First-principles data

We ran rSCAN on SnSi5 (P3m1) and found that its calculated band gap is 0.22 eV.

When Ga₄As₃N (P-43m) is calculated with r2SCAN meta-GGA, the volume is 19.4 Å³/atom.

When SnZrSrBaO₆ (F-43m) is calculated with DFT-LDA, the lattice constant a is 8.154 Å, the density is 6.504 g/cm³, the mean distance to the nearest neighbour is 2.203 Å, the shortest distance from Sn to its first shell of neighbours is 2.030 Å and the longest distance from Sn to its first shell of neighbours is 2.030 Å.

We ran r2SCAN+rVV10 on 2H-WTe₂ (P6₃/mmc) and found that its volume is 25.8 Å³/atom.

We ran GGA-PBE on NiPt₃Ge₂Si₂ (Pm) (+3.6% uniaxial strain parallel to [010]) (remark: doubtful) and found that its energy relative to the unstrained cell is 7.882 meV/atom.

When VCoK₂F₈ (Cmme) is calculated with PBE+U, the net magnetic moment is 0.33 μB/atom.

When an atomically thin sheet of ordered SnS₁.₅Se₀.₅ is calculated with HSE06 hybrid DFT (remark: doubtful: the cells may differ in a second way, such as a distortion that only some of them made, so their differences needn't come from the stated change), the calculated band gap is 1.84 eV.

When ordered MoSe₀.₅Te₁.₅ (P3m1) (under biaxial strain of +2.4% in the (0001) plane, other dimensions fixed) is calculated with GW (G₀W₀@PBEsol), the calculated band gap is 0.70 eV.